DFT results

* MgZnCd2O4 (Cm, No. 8), 1:1 superlattice: PBE0@PBE calculated energy band gap 2.65 eV